* clean AlN(0001) 2x2, Al adatom model, neutral Sc atom on Al's site, surface supercell of 1.00 nm²: r2SCAN+rVV10 mean length of the Sc atom's bonds to the host (in the top atomic layer (a site that bears an adatom)) 2.27 Å, mean host–Sc bond length for substitutional Sc at a threefold site in the top atomic layer 2.11 angstrom, average bond length between Sc in the third atomic layer and its host neighbors 2.06 angstrom, average Sc bond length to host neighbours, 5th atomic layer 2.06 angstrom